compound & case & functional & remark & ¹⁷O quadrupole coupling C_Q (eQV_zz/h) [MHz] \\
\hline
In-Zn-O in the amorphous phase (In:Zn at. ratio 1:1) & O atom (bonded to 2 In and 2 Zn at 1.96 to 2.24 Å), melt-quench model no. 7, without defects & LAK on r²SCAN geometries & such values missed their lab check; a learned potential made the glass & -2.65 \\